{"compound": "LaCd2", "space_group": "I4/mmm", "method": "a learned potential, on a structure that the potential relaxed and DFT didn't", "V_MLIP (MLIP-relaxed geometry, not DFT-relaxed) [Å^3/atom]": 25.96, "formation energy from a machine-learning potential on its own relaxed structure without DFT relaxation [eV/atom]": -0.275, "ML-potential decomposition energy (negative if stable, structure relaxed by the potential and not by DFT) [meV atom⁻¹]": 119}
{"compound": "KSbTe2", "space_group": "No. 9", "method": "a learned potential, on a structure that the potential relaxed and DFT didn't", "V_MLIP (MLIP-relaxed geometry, not DFT-relaxed) [Å^3/atom]": 39.66, "formation energy from a machine-learning potential on its own relaxed structure without DFT relaxation [eV/atom]": -0.522, "ML-potential decomposition energy (negative if stable, structure relaxed by the potential and not by DFT) [meV atom⁻¹]": 52}
{"compound": "Pb2ZrReO6", "space_group": "No. 12", "method": "a learned potential, on a structure that the potential relaxed and DFT didn't", "V_MLIP (MLIP-relaxed geometry, not DFT-relaxed) [Å^3/atom]": 13.26, "formation energy from a machine-learning potential on its own relaxed structure without DFT relaxation [eV/atom]": -1.983, "ML-potential decomposition energy (negative if stable, structure relaxed by the potential and not by DFT) [meV atom⁻¹]": 87}
{"compound": "BeB2O4", "space_group": "No. 4", "method": "a learned potential, on a structure that the potential relaxed and DFT didn't", "V_MLIP (MLIP-relaxed geometry, not DFT-relaxed) [Å^3/atom]": 11.49, "formation energy from a machine-learning potential on its own relaxed structure without DFT relaxation [eV/atom]": -2.703, "ML-potential decomposition energy (negative if stable, structure relaxed by the potential and not by DFT) [meV atom⁻¹]": 128}
{"compound": "BeAl2C2", "space_group": "No. 62", "method": "a learned potential, on a structure that the potential relaxed and DFT didn't", "V_MLIP (MLIP-relaxed geometry, not DFT-relaxed) [Å^3/atom]": 9.98, "formation energy from a machine-learning potential on its own relaxed structure without DFT relaxation [eV/atom]": -0.261, "ML-potential decomposition energy (negative if stable, structure relaxed by the potential and not by DFT) [meV atom⁻¹]": 37}
{"compound": "Be7C2N2", "space_group": "No. 115", "method": "a learned potential, on a structure that the potential relaxed and DFT didn't", "V_MLIP (MLIP-relaxed geometry, not DFT-relaxed) [Å^3/atom]": 6.76, "formation energy from a machine-learning potential on its own relaxed structure without DFT relaxation [eV/atom]": -0.657, "ML-potential decomposition energy (negative if stable, structure relaxed by the potential and not by DFT) [meV atom⁻¹]": 92}
{"compound": "TmSbTeO6", "space_group": "No. 147", "method": "a learned potential, on a structure that the potential relaxed and DFT didn't", "V_MLIP (MLIP-relaxed geometry, not DFT-relaxed) [Å^3/atom]": 15.34, "formation energy from a machine-learning potential on its own relaxed structure without DFT relaxation [eV/atom]": -2.105, "ML-potential decomposition energy (negative if stable, structure relaxed by the potential and not by DFT) [meV atom⁻¹]": 88}
{"compound": "La2CeO5", "space_group": "No. 15", "method": "a learned potential, on a structure that the potential relaxed and DFT didn't", "V_MLIP (MLIP-relaxed geometry, not DFT-relaxed) [Å^3/atom]": 16.33, "formation energy from a machine-learning potential on its own relaxed structure without DFT relaxation [eV/atom]": -3.740, "ML-potential decomposition energy (negative if stable, structure relaxed by the potential and not by DFT) [meV atom⁻¹]": 35}
{"compound": "LiRh2Pb", "space_group": "No. 225", "method": "a learned potential, on a structure that the potential relaxed and DFT didn't", "V_MLIP (MLIP-relaxed geometry, not DFT-relaxed) [Å^3/atom]": 15.06, "formation energy from a machine-learning potential on its own relaxed structure without DFT relaxation [eV/atom]": -0.268, "ML-potential decomposition energy (negative if stable, structure relaxed by the potential and not by DFT) [meV atom⁻¹]": -59}
{"compound": "Mg2Ru3AgSn2", "space_group": "P-4m2", "method": "a learned potential, on a structure that the potential relaxed and DFT didn't", "V_MLIP (MLIP-relaxed geometry, not DFT-relaxed) [Å^3/atom]": 15.92, "formation energy from a machine-learning potential on its own relaxed structure without DFT relaxation [eV/atom]": -0.171, "ML-potential decomposition energy (negative if stable, structure relaxed by the potential and not by DFT) [meV atom⁻¹]": 27}